First-principles data

the interstitial O2 molecule in In2O3 (amorphous) (void-adjacent site, q = 0 geometry: triplet O2, no metal bond on one O, d(O–In) = 2.62 Å for the other, EF = E_CBM, referenced to gas-phase O2) was studied in r²SCAN (remark: a learned potential made the glass; not checked against measurements, and a related check on crystals missed; without dispersion; one site in one model), where its E_f (q = 0) equals 0.89 eV and its E_f (q = -2) equals 0.72 eV.

The reaction O-H* + Hf(MeCp)2Me(OMe) → O-Hf(MeCp)2(OMe)* + CH4 (Hf(MeCp)2Me(OMe) = methoxo(methyl)bis(methylcyclopentadienyl)hafnium) at a full inhibitor layer of (dimethylamino)trimethylsilane (bound by SiMe3(NMe2) + H* → SiC3H9* + C2H7N; 2.8 per nm²) on OH-terminated amorphous SiO2 (4.1 OH nm⁻²) (surface cell area 1.45 nm², p = 10 Pa) was studied in transition-state theory on HSE06-D3(BJ)//r2SCAN+rVV10 (remark: not checked against measurements; a structure isn't fully relaxed; from a constrained structure, not a true saddle; one patch of a glass that a learned potential made; the final products' energy is unknown; the slab has a lower form; with estimated vibrations), where its log10 of the net rate per site in s⁻¹ at 150 °C, for this reaction in the absence of competing ones equals -38.9, its log10 of the net rate per site in s⁻¹ at 250 °C, for this reaction in the absence of competing ones equals -32.2 and its log10 of the net rate per site in s⁻¹ at 350 °C, for this reaction in the absence of competing ones equals -27.6.

A Zn atom (bonded to 3 O and 1 H; to 4 O without the defect; 1.84 Å from the defect) at an O vacancy holding two H (charge 0; as two H on metals; the missing O was bonded to 2 In and 2 Zn; nearest metals Zn at 2.1 Å, Zn at 2.2 Å, In at 2.2 Å, In at 2.5 Å and Zn at 3.5 Å) in amorphous phase of In-Ga-Zn-O with 1:1:2 cation stoichiometry was studied in r²SCAN (remark: not checked against measurements; a learned potential made the glass; with the core hole its sign may differ), where its Zn 1s XPS binding energy shift (initial-state approximation) referenced to the mean of all Zn sites in the defect-free film equals 0.78 eV and its initial-state ΔBE(Zn 1s) vs. the same atom without the defect equals 0.52 eV.

Within binary-encounter-Bethe (BEB) theory on Hartree-Fock orbitals with an ωB97M-V threshold, gaseous SiMe(OMe)3 (name: trimethoxy(methyl)silane) (remark: not checked against measurements) is found to have a maximum of the total ionization cross section σ_ion(E) for electron collisions of 17.8 Å² and a peak position of the electron-impact ionization cross section of 84 eV.

a free pair of neutral tellurium and lead atoms (lowest state found, head-on (180° c.m. scattering), c.m. energies) was studied in scalar-relativistic LDA (remark: not checked against measurements; lacks spin-orbit coupling, which matters here), where its internuclear separation at closest approach for E = 1 eV equals 1.980 Å, its internuclear separation at closest approach for E = 3 eV equals 1.919 Å, its internuclear separation at closest approach for E = 10 eV equals 1.777 Å, its internuclear separation at closest approach for E = 30 eV equals 1.568 Å and its internuclear separation at closest approach for E = 100 eV equals 1.294 Å.

Within DD-r2SCAN, a Ta interstitial in β-Si3N4 (most stable configuration of each charge state) (remark: not checked against measurements) is found to have a relaxation volume in charge state 0 of 3.9 Å³.

Interstitial Rh in 4H-SiC in P63mc (net spin 2 μB at charge +1 and 1 μB at charge 0, in a metastable form at charge +1) was studied in HSE06 (remark: such energies were too low in their lab check), where its vertical emission energy for radiative electron capture at charge state +1 equals 1.63 eV, its E_opt (vertical), electron photoionization to the conduction band from charge 0 equals 2.77 eV, its vertical emission energy for radiative hole capture at charge state 0 equals 0.37 eV and its vertical optical transition energy for hole ionization at q = +1 equals 1.51 eV.

Te-substitutional O in freestanding ML GaTe was studied in HSE06 (remark: depends on the cell's size; such values missed their lab check), where its charge-state transition level (0/−) referenced to the VBM equals 2.20 eV, its charge-state transition level (0/−) under the CBM equals -0.03 eV and its ε(0/-1) vs. vacuum equals -3.53 eV.

the reaction CHCHC* + O* → CCHC* + OH* on Rh(211) was studied in RPBE//rev-vdW-DF2 (remark: not checked against measurements), where its ΔEr (each adsorbed species calculated separately) equals 0.36 eV.

Within PBEsol ΔSCF on r2SCAN+rVV10 geometries, an F atom (bonded to W, and to Al of the surface; one of 3 alike) of intact adsorbed WF6 on clean AlN(10-10) (θ = 1.08 nm⁻²) (remark: its lab check passed, but had no case like this; partly dissociated, with a bond stretched by over 18%; at best metastable, as a reacted form is lower; less sure, as electrons probably drifted into a level that the hole pulls down) is found to have a F 1s binding energy (referenced to the vacuum level of the adsorbate-free surface, calibrated to one measured line) of 691.01 eV.

Within RPBE//r2SCAN+rVV10, the etch step *Zr + *OH + HF(g) → *Zr-F + H2O(g) (HF turning OH into H2O; once the site has reacted with 1 HF) on bare m-ZrO2(001) surface (surface area of 1.07 nm² per cell) (remark: not checked against measurements; a barrierless path may exist; a better way to the gas may need less; a lower path may exist; the surface is metastable, as it has a lower form) is found to have an effective activation energy Ea,eff (largest uphill climb from any state to a later one, desorption included) of 0.98 eV.

Within LAK on r2SCAN geometries, an O atom (bonded to 2 In, 1 Ga and 1 Zn at 1.89 to 2.28 Å) in amorphous phase of In-Ga-Zn-O with 1:1:4 cation stoichiometry (quenched structure 3, no defects) (remark: such values missed their lab check; a learned potential made the glass; the sign means little, as η is near 1) is found to have a C_Q (e²qQ/h) of ¹⁷O of -2.09 MHz.

a free pair of neutral sodium and rhenium atoms (most stable electronic state found, plus sign indicates excess positive charge on the Re side) was studied in scalar-relativistic r2SCAN, where its μ at 0.25 Å separation equals 1.51 D, its μ at 0.3 Å separation equals -0.02 D, its μ at 0.35 Å separation equals -0.54 D, its μ at 0.4 Å separation equals -1.12 D, its μ at 0.45 Å separation equals -2.26 D and its μ at 0.5 Å separation equals -3.85 D.

Within LAK on r2SCAN geometries, a Zn atom (bonded to 4 O; 2.76 Å from the defect) at an O vacancy (charge +2; the missing O was bonded to 1 In, 1 Ga and 2 Zn; nearest metals Zn at 1.9 Å, In at 2.4 Å, Zn at 2.8 Å, Ga at 2.8 Å and Ga at 3.6 Å) in amorphous phase of In-Ga-Zn-O with 2:1:1 cation stoichiometry (remark: such values missed their lab check; a learned potential made the glass; includes a lasting rearrangement of the glass) is found to have a ⁶⁷Zn NMR quadrupolar coupling parameter C_Q of 27.1 MHz.

Within rev-vdW-DF2 on r2SCAN+rVV10 geometries, 1T-PtSe2 monolayer, free-standing, with one top-side Se point vacancy and one Ni atom (remark: not checked against measurements; this method shows no barrier at that structure) is found to have a permeation barrier through the sheet from the lower side, relative to the adsorption site where the atom lands of -0.03 eV.

The reaction AsH3(g) → AsH2* + H* (dissociative adsorption) at the two atoms of one dimer (bare Si and bare Si) on clean Ge(001)-2×1, with its top layer of Si (2.56 nm² cell) was studied in r2SCAN+rVV10, where its TS distance between the As and Si atoms that become bonded equals 2.40 Å, its TS distance between the H and Si atoms that become bonded equals 2.14 Å, its R(As-H) in the transition-state geometry, bond broken equals 1.64 Å and its lower limit of the transition-state imaginary frequency equals 825 cm^-1.

Within transition-state theory on r2SCAN+rVV10, the reaction Hf(NMe2)4 → C8H23HfN4* + H* (by C-H scission, on the surface's metal atoms; Hf(NMe2)4 = tetrakis(dimethylamido)hafnium) on bare TiN(100) (1.16 nm² cell, gas at 10 Pa) (remark: this method missed its lab check on sticking probabilities; crowded by its periodic images) is found to have an Arrhenius Ea of the reaction from the adsorbed state at 250 °C of 0.82 eV, a log10 A (s⁻¹), reaction from the adsorbed state, 250 °C of 12.3, a log10 of the forward rate constant from the adsorbed state (s⁻¹) at 250 °C of 4.4, a log10 of the back-reaction rate constant in s⁻¹ at 250 °C of 5.1 and a log10 γ (γ = reaction probability per collision) at 250 °C of 0.0.

CHNH/IrAl(110) with mixed Al/Ir termination was studied in rev-vdW-DF2 (remark: this method missed its lab check), where its formation energy (gas-phase references: CH4, NH3, H2) equals 1.06 eV.

A substitutional Sn impurity at the Zn site in wurtzite ZnO (q = +2) was studied in r²SCAN (remark: such values missed their lab check, which had only other elements), where its average change in zinc 2p binding energy from its perfect-crystal value for 10 atoms 3.3 Å from the defect center (initial-state approximation) equals 1.01 eV.

Hf(CH3NCH2)/HfN(100) with mixed Hf/N termination was studied in RPBE//rev-vdW-DF2 (remark: the same calculation in rev-vdW-DF2 missed its lab check; the program warned about an electronic state), where its ΔEf [Hf(s), CH4(g), NH3(g), H2(g) reference] equals 3.48 eV.

an isolated slab with 4 metal-atom layers built from bulk P42/nmc HfO2 in the (101) orientation (orientation given in the axes of a 3.6 × 3.6 × 5.2 Å cell, both faces clean) was studied in r2SCAN on r2SCAN+rVV10 geometries (remark: not checked against measurements), where its surface formation energy (mean of both faces) equals 1.31 J m-2, its E_rel (reference: bulk monoclinic P21/c) equals 605.3 meV per cation, its energy of the uncleaved crystal above the bulk monoclinic phase (space group P21/c) equals 147.5 meV per cation and its abs. face-to-face vacuum-level offset equals 0.00 eV.

Within CCSD(T)//ωB97X-D3(BJ), the gas-phase dissociative electron attachment e⁻ + AlMe(NH3) → Al(NH3) + CH3⁻ (remark: not checked against measurements; a structure keeps a stray imaginary mode) is found to have a thermodynamic threshold (T = 0 K) of 2.91 eV.

tetragonal LaRu4B4 in P4_2/n (r2SCAN-relaxed structure) was studied in PBEsol + Boltzmann transport with a constant relaxation time (remark: the same calculation in r2SCAN missed its lab check on Hall coefficients for a constant mean free path), where its ordinary low-field Hall coefficient RH for B ∥ a at 295 K (negative for electrons) equals 10.1 ×10⁻¹⁰ m³/C, its low-field ordinary RH (295 K, H ∥ c) equals 2.27 ×10⁻¹⁰ m³/C and its ordinary RH at 295 K (low-field limit, directional average, negative if electron-like) equals 7.47 ×10⁻¹⁰ m³/C.

Within r2SCAN+rVV10, one CH4 molecule in Si30C10O55H30 model of organosilicate glass (SiCOH) with a methyl-to-silicon ratio of 1:3 (bottleneck geometry for a single cell: centre to nearest atom of the empty glass 1.16 Å, shortest guest–glass separation H···H 2.15 Å) (remark: not checked against measurements; the glass is a bond-switching model) is found to have a permeation activation energy EP (maximum along the most favorable pathway through the glass, measured from the free gas) of 0.66 eV, a percolation barrier for diffusion through the glass, measured from the deepest site of 0.95 eV and a ZPE correction to the activation energy of permeation of 0.08 eV.

the aqueous equilibrium [B(OH)3] + C2H2O4 ⇌ [B(C2O4)(OH)(H2O)] + H2O (ligand, in any protonation state: oxalate) was studied in r2SCAN-D4/SMD//B3LYP-D4 with 12 explicit outer waters (remark: not checked against measurements, and ωB97M-V/SMD's mean absolute error on binding constants is 1.8 log units; a species often fell apart among outer waters), where its logarithmic equilibrium constant log K at 25 °C equals 1.1.

Within r²SCAN, an O atom (bonded to 4 In and 1 Zn; to 3 In and 1 Zn without the defect; 2.88 Å from the defect) at an O vacancy holding one H (charge +1; as H on metal; the missing O was bonded to 3 In and 1 Zn; nearest metals Zn at 2.2 Å, In at 2.2 Å, In at 2.3 Å, In at 2.3 Å and Zn at 3.4 Å) in amorphous ternary oxide containing indium and zinc in a mole ratio of 2 to 1 (remark: not checked against measurements; a learned potential made the glass; without the cell's charged background, about 0.2 eV higher per unit of positive charge; with the core hole its sign may differ) is found to have an O 1s XPS binding energy shift (initial-state approximation) referenced to the mean of all O sites in the defect-free film of 0.23 eV and an initial-state ΔBE(O 1s) vs. the same atom without the defect of 0.10 eV.

Within rev-vdW-DF2//PBE0-D3(BJ), the gas-phase reaction AlHI2 → AlI + HI (remark: the same calculation in ωB97M-V missed its lab check on main-group barriers) is found to have a ΔH‡ at 298 K for one step of 194.8 kJ/mol.

Within harmonic transition-state theory on RPBE//rev-vdW-DF2, the dissociation step *CHCHC → *C2H2 + *C on the (111) facet of NiSi terminated by both Ni and Si (remark: the surface itself rearranges; a much lower path may exist) is found to have a log10 of the forward rate constant in s⁻¹ at 200 °C of -5.5, a log10 of the forward rate constant in s⁻¹ at 300 °C of -2.3, a log10 of the forward rate constant in s⁻¹ at 400 °C of 0.0 and a base-10 logarithm of the per-site reverse rate constant in s⁻¹ at 300 °C and unit coverages of -0.2.

Within ωB97X-D3(BJ), gaseous BCl2(Me-amd)⁺ (doublet, cation of: dichloro(N,N'-dimethylacetamidinato)borane) is found to have a distance from the boron centre to a ligand chlorine atom of 1.771 Å, a distance from the boron centre to a ligand nitrogen atom of 1.625 Å, an angle subtended at B by two Cl atoms of 120 degrees, a Cl-B-N bond angle of 113 degrees and an angle subtended at B by two N atoms of 77 degrees.

Within transition-state theory on RPBE with PBEsol's prefactor, a single Ru adatom at a B step (with a triangular microfacet), with Ag in every third site of its edge, of Ru(0001) (remark: the same calculation in r2SCAN+rVV10 missed its lab check on barriers; the adatom is metastable, as it's lower once it enters or rearranges the surface; functionals disagree on its spin; the added element's arrangement is assumed) is found to have an intralayer hop rate per path on the terrace, 25 °C of 0.20 s⁻¹, an intralayer hop rate per path on the terrace, 100 °C of 89 s⁻¹, an intralayer hop rate per path on the terrace, 250 °C of 96000 s⁻¹ and an intralayer hop rate per path on the terrace, 400 °C of 4.6e+06 s⁻¹.

pseudomorphic Zr/TiN(111) with a clean, Ti-terminated substrate (2 monolayers) was studied in r2SCAN+rVV10 (remark: the slab's magnetism may be an artefact), where its vacuum level relative to the Fermi level equals 4.44 eV, its shortest distance between the first layer and substrate Ti atoms equals 3.03 Å, its first-layer Bader charge per atom equals -0.01 e, its magnitude of the Hirshfeld spin moment per top-layer atom equals 0.53 μB and its top-layer εd relative to EF equals 1.64 eV.

Within ωB97M-V//ωB97X-D3(BJ), the gas-phase ion-pair formation e⁻ + BMe(NH2)2 → BMe(NH2)⁺ + NH2⁻ + e⁻ (remark: not checked against measurements) is found to have a thermodynamic threshold (T = 0 K) of 10.77 eV.